formula & space group & case & functional & remark & formation energy [eV] \\
\hline
trigonal Sc3NiGa3Si2 & P31m, no. 157 & neutral Ga on the Si site (Ga_Si), 27-atom cell, from the pure elements & DFT-HSE06 & doubtful: it includes the strain energy of another functional's geometry & 0.00 \\
monoclinic SnGeSSe3 & C2/m, no. 12 & neutral Sn on the S site (Sn_S), 24-atom cell, from the pure elements & rVV10 & doubtful: it relaxed to a cell whose proportions differ from the given one's by over 8% & -0.01 \\
trigonal Cs2NaMnH6 & P-3m1, no. 164 & neutral native Cs interstitial (Cs_i), 60-atom cell, from the pure elements & DFT-r2SCAN & - & 1.68 \\
Mn2Au3Al & P4mm & neutral Au vacancy (next to 5 Au and 5 Mn), 24-atom cell, from the pure elements & WC & doubtful: it includes the strain energy of another functional's geometry & 1.82 \\
tetragonal La2AgAu3Sn4 & P-4m2, no. 115 & neutral vacant Au site (Va_Au) (5-fold site), 30-atom cell, from the pure elements & r2SCAN+SOC & doubtful: it includes the strain energy of another functional's geometry & 0.97 \\
monoclinic Ac2ZnMnO6 & C2/m, no. 12 & neutral Mn on the Ac site (Mn_Ac), 30-atom cell, from the pure elements & DFT-r2SCAN & - & 6.33 \\
tetragonal Cs5CuO2Te & P4/mmm, no. 123 & neutral vacant Cu site (Va_Cu), 36-atom cell, from the pure elements & MACE-MPA-0+D3(BJ) (machine-learned potential) & - & 1.41 \\
tetragonal Ba2Au3Sn4As & P-4m2, no. 115 & neutral vacant Ba site (Va_Ba), 30-atom cell, from the pure elements & PET-MAD-S 1.6 (machine-learned potential) & - & 3.54 \\
monoclinic Co4PdNi3 & C2/m, no. 12 & neutral vacant Pd site (Va_Pd), 32-atom cell, from the pure elements & DFT-r2SCAN & - & 1.29 \\
Ta2WN3 & P3 & neutral Ta vacancy (6-fold site), 36-atom cell, from the pure elements & DFT-HSE06 & doubtful: it includes the strain energy of another functional's geometry & -0.06 \\
cubic AuAgSb & F-43m, no. 216 & neutral C interstitial defect (C_i), 24-atom cell, from the pure elements & DFT-PBEsol & - & 5.33 \\
tetragonal RuCo2Cu & P4/mmm, no. 123 & neutral vacant Cu site (Va_Cu), 32-atom cell, from the pure elements & MACE-MPA-0 (machine-learned potential) & - & 1.57 \\
monoclinic Ba3Cu2Si4 & C2/m, no. 12 & neutral Si on the Cu site (Si_Cu), 27-atom cell, from the pure elements & DFT-HSE06 & doubtful: it includes the strain energy of another functional's geometry & -0.69 \\
triclinic SbBrCl3 & P1, no. 1 & neutral Cl on the Br site (Cl_Br) (site 1 of 2), 30-atom cell, from the pure elements & r2SCAN+D3(BJ) & - & -0.25 \\
orthorhombic CuNiIrS4 & Imma, no. 74 & neutral vacant Cu site (Va_Cu), 28-atom cell, from the pure elements & DFT-PBEsol & - & 1.14 \\
Sr4GeTeI2 & P2/m & neutral Ge-on-I antisite (site 1 of 2), 32-atom cell, from the pure elements & r2SCAN+D3(BJ) & - & 3.60 \\
hexagonal Ta3Nb2N5 & P-6m2, no. 187 & neutral vacant N site (Va_N) (next to 3 Nb and 3 Ta), 40-atom cell, from the pure elements & PET-OMat-S (machine-learned potential) & - & 3.70 \\
tetragonal ScZr4Zn5 & P4/mmm, no. 123 & neutral Zr on the Sc site (Zr_Sc), 40-atom cell, from the pure elements & r2SCAN+SOC & doubtful: it includes the strain energy of another functional's geometry & 0.19 \\
In3Al4As7 & Cm & neutral As vacancy (site 5 of 7), 42-atom cell, from the pure elements & DFT-HSE06 & doubtful: it includes the strain energy of another functional's geometry & 2.95 \\
tetragonal In2GaAsSb2 & P-4m2, no. 115 & neutral Ga on the In site (Ga_In) (site 1 of 2), 24-atom cell, from the pure elements & r2SCAN+SOC & doubtful: it includes the strain energy of another functional's geometry & 0.07 \\
monoclinic TaV5C6 & C2/m, no. 12 & neutral vacant C site (Va_C) (site 2 of 2), 36-atom cell, from the pure elements & DFT-r2SCAN & - & -0.21 \\
tetragonal Tl5Te3 & I4/mcm, no. 140 & neutral Tl on the Te site (Tl_Te) (8-fold site), 32-atom cell, Tl-rich & PET-OMat-S (machine-learned potential) & - & -0.08 \\
triclinic Ba2HgPSb & P-1, no. 2 & neutral vacant Hg site (Va_Hg), 30-atom cell, from the pure elements & DFT-PBEsol & - & 1.28 \\
tetragonal Mg7Sc & I4/mmm, no. 139 & neutral vacant Mg site (Va_Mg) (next to 12 Mg), 72-atom cell, Mg-rich & DFT-PBEsol & - & 1.01 \\
IrInO4 & P21/c & neutral Li interstitial, 24-atom cell, from the pure elements & DFT-HSE06 & doubtful: it includes the strain energy of another functional's geometry & -2.53 \\
monoclinic Cs2KCdF6 & C2/m, no. 12 & neutral vacant F site (Va_F) (4-fold site), 30-atom cell, from the pure elements & SevenNet-l3i5 (machine-learned potential) & - & 0.10 \\
orthorhombic PtPd14Bi & Amm2, no. 38 & neutral vacant Pd site (Va_Pd) (site 2 of 7), 32-atom cell, from the pure elements & DFT-HSE06 & doubtful: it includes the strain energy of another functional's geometry & 1.14 \\
rhombohedral InAlPAs & R3m, no. 160 & neutral Al on the P site (Al_P) (next to 1 Al and 3 In), 32-atom cell, from the pure elements & PET-OMat-S (machine-learned potential) & - & 2.76 \\
trigonal InAl5N3P3 & P3m1, no. 156 & neutral vacant P site (Va_P) (next to 1 Al and 3 In), 48-atom cell, from the pure elements & r2SCAN-L & doubtful: it includes the strain energy of another functional's geometry & -0.64 \\
TiCuAl5 & R3m & neutral O interstitial, 28-atom cell, from the pure elements & MS0 & doubtful: it includes the strain energy of another functional's geometry & -2.95 \\
orthorhombic TiHfCN & Pmm2, no. 25 & neutral Ti on the Hf site (Ti_Hf) (next to 2 C and 4 N), 32-atom cell, from the pure elements & MACE-MPA-0 (machine-learned potential) & - & 0.38 \\
In3Se4 & - & neutral vacant Se site (Va_Se) (6-fold site) in a sheet, 28-atom cell, In-rich & rev-vdW-DF2 & doubtful: it includes the strain energy of another functional's geometry & 1.06 \\